At the HSE06 level, C8H6ClNO3 (space group P43) shows a calculated least direct gap of 5.33 eV and a calculated band gap with spin-orbit coupling of 5.16 eV.
According to GW (G₀W₀@r2SCAN), YAP (yttrium orthoaluminate) has a calculated least direct gap of 8.37 eV, a quasiparticle weight at valence top of 0.80, a quasiparticle weight at conduction bottom of 0.84, a calculated band gap with spin-orbit coupling of 8.36 eV and a calculated least direct gap with spin-orbit coupling of 8.36 eV.